[HSE06] Pd4Ni4Si3Ge (I4mm): calculated energy band gap = 0.00 eV
[rVV10] PtSeTe (C2/m): bulk modulus K = 52 GPa
[MACE-MPA-0 (machine-learned potential)] Ta3Nb4 (I4/mmm): atomic volume = 18.3 A^3/atom
[SOGGA] IrPd3 (Pm-3m): bulk modulus K = 261 GPa